Computed values

β-Si3N4(0001) surface terminated with 6.0 OH nm⁻² and 6.0 NH nm⁻², butanal adsorbed, in-plane cell area 1.50 nm², pressure of the gas 10 Pa by transition-state theory on r²SCAN+rVV10 (remark: not checked against measurements; the slab has a lower form) → base-10 logarithm of the equilibrium fractional coverage of the intact adsorbate at 250 °C, without reactions -5.9
the gas-phase dissociation RuCpMe(CO)2 → RuCp(CO)2 + CH3 by r²SCAN-D4//ωB97X-D3(BJ) (remark: not checked against measurements) → bond dissociation energy at 0 K 2.17 eV
c-elemental silicon, monovacancy complexed with a Sb substitutional, charge -1, atom: Sb with 6 Si at 2.82 to 2.83 Å, part of the defect by r²SCAN ΔSCF (remark: such values missed their lab check, which had only other elements; the ground state's spin is unsure; one k-point can split like atoms by about 0.3 eV; less sure, as charge may have moved towards the hole) → Sb 3d core-level binding energy shift relative to substitutional Sb on the Si site in charge state +1 -0.89 eV, core-hole screening contribution to the Sb 3d binding-energy shift with respect to substitutional Sb_Si with charge +1 -0.17 eV
aqueous conversion of [HfF(H2O)7]³⁺ (dodecahedral, singlet) to [HfF(H2O)8]³⁺ (tricapped trigonal prismatic, singlet), balancing H2O in the liquid state by ωB97M-V/SMD//B3LYP-D4 with no outer waters (remark: not checked against measurements) → change in standard Gibbs free energy at 25 °C 23.5 kJ mol⁻¹
Mo (molybdenum) in Im-3m, cubic, Si substitutional by RPBE (remark: the same calculation in PBEsol missed its lab check) → relaxation volume ΔV_rel -3.5 Å^3, rate of change of formation energy with (110) in-plane biaxial tensile strain 60 meV/%, strain derivative of the defect formation energy under uniaxial tension along [100] 27 meV/%
anatase polymorph of TiO2 with 1 Be and 2 Ta incorporated substitutionally at Ti sites for every 16 formula units, space group P1, fully optimized lattice, most stable atomic arrangement found, axes referred to ideal anatase with a ≤ b by PBEsol (remark: the same calculation in r2SCAN+rVV10 missed its lab check; the cell is polar, so this may be a frozen ferroelectric's response) → polar soft-mode frequency ω_SM along a 239 cm⁻¹, soft TO mode frequency for E ∥ b 239 cm⁻¹, soft-mode frequency (E ∥ c) 309 cm⁻¹, proportion of the ionic dielectric response along a arising from the soft phonon 0.11, soft-mode fraction of the ionic dielectric tensor component ε_ion,bb 0.09, relative weight of the soft mode in the phonon part of the permittivity (E ∥ c) 0.17
bare W(110), reaction Hf(NMe2)4 → C8H23HfN4* + H* (by C-H scission; Hf(NMe2)4 = tetrakis(dimethylamido)hafnium) at a full inhibitor layer of 1,2,4-triazole (bound by triazole → C2H3N3*; 2.7 per nm²), 1.48 nm² cell, gas at 10 Pa by transition-state theory on r²SCAN+rVV10 (remark: not checked against measurements; with estimated vibrations) → Arrhenius activation energy at 250 °C, relative to the adsorbed state 0.27 eV, log10 of the first-order pre-exponential factor for reaction of the adsorbed species in s⁻¹ at 250 °C 13.1, log10 k_fwd (k_fwd in s⁻¹, adsorbed reactant) at 250 °C 10.5, decadic logarithm of the reverse reaction rate constant, k in s⁻¹, at 250 °C 7.1, log10 of the reactive sticking coefficient at 250 °C -0.2
B2 nickel monoaluminide, Ti-on-Al substitution by r2SCAN (remark: not checked against measurements) → isotropic elastic dipole (positive for lattice expansion) 3.7 eV
reaction Ni(iPr-dad)2* → Ni(iPr-dad)* + iPr-dad* on Ni/Si-terminated NiSi(111), iPr-dad: 1,4-diisopropyl-1,4-diazabutadiene by RPBE//rev-vdW-DF2 (remark: the path may rise further; only an estimate, as no saddle converged; the reactant is unbound in this method, so this means little) → E_a from the adsorbed reactant 0.34 eV
Cs–Lu pair (neutral atoms, isolated), lowest electronic state found, unrestricted calculation by scalar-relativistic LDA (remark: unlike r2SCAN's) → net unpaired electron count at an internuclear distance of 0.45 Å 2, net unpaired electron count at an internuclear distance of 0.5 Å 2, net unpaired electron count at an internuclear distance of 1.4 Å 2, net unpaired electron count at an internuclear distance of 1.5 Å 2, net unpaired electron count at an internuclear distance of 1.6 Å 2
the Zr vacancy on Si/Zr-terminated CrB-type ZrSi(001), ideal cut by RPBE + transition-state theory with r²SCAN vibrations (remark: the same calculation in r2SCAN missed its lab check on pure metals' adatoms; uses lower magnetic states in which it wasn't relaxed; this ideal face wouldn't be stable in equilibrium) → log10 D of the defect itself, not weighted by its concentration, in cm²/s at 300 °C along [100] -20.6, log10 [δ_sD_s (cm³/s)] along [100], 100 °C, stoichiometric compound -46.1, log10 [δ_sD_s (cm³/s)] along [100], 300 °C, stoichiometric compound -33.1, log10 [δ_sD_s (cm³/s)] along [100], 400 °C, stoichiometric compound -29.5
an isolated pair of neutral Se and La atoms, lowest electronic state found, spin-unrestricted by scalar-relativistic r²SCAN → net unpaired electron count at an internuclear distance of 1.3 Å 3, net unpaired electron count at an internuclear distance of 1.4 Å 3, net unpaired electron count at an internuclear distance of 1.8 Å 1, net unpaired electron count at an internuclear distance of 2 Å 1, net unpaired electron count at an internuclear distance of 2.2 Å 1
AlCu in C2/m, monoclinic, interstitial Cl, β = 125° by r2SCAN (remark: a host atom left its site as it relaxed) → ΔV_rel, 240-site supercell 21.5 Å^3, distance from the point-defect atom to the closest aluminum atom 2.28 Å
O interstitial in an amorphous Al2O3 stack between TaN(001) electrodes with 4.8 nm⁻² excess O, interface 1, 1.7 Å from the electrode's surface plane, 8.0×10¹³ /cm² by PBEsol (remark: one site in one model) → Bader charge transfer from defect to electrode, in electrons gained by the electrode -0.97, charge state of the O atom by Bader charge partitioning -1.30 e
otherwise H-passivated Si(001)-2×1 surface with rebonded SB steps, reaction CH3* + H* → CH4(g) (recombinative desorption) at the two atoms of the upper terrace's last dimer (Ge-CH3 and Ge-H), 4.73 nm² supercell by rev-vdW-DF2//r²SCAN+rVV10 (remark: not checked against measurements) → net reaction energy to the desorbed, separated products 0.80 eV, energy of reaction to the adsorbed products (desorption not included) 0.64 eV, desorption energy of the gaseous product 0.16 eV
otherwise clean GaAs(001) with the β2(2×4) reconstruction, reaction H* + H* → H2(g) (recombinative desorption) at a threefold atom at the trench's edge and the dimer atom that it bears (Ga-H and As-H), 2.55 nm² supercell by transition-state theory on RPBE//r²SCAN+rVV10 (remark: r2SCAN+rVV10 missed its lab check on barriers; a higher saddle may lie on the way) → log10 of the rate coefficient for crossing the barrier, in s⁻¹, at 400 °C 3.0, log10 of the rate coefficient for crossing the barrier, in s⁻¹, at 550 °C 4.9, log10 of the rate coefficient for crossing the barrier, in s⁻¹, at 700 °C 6.2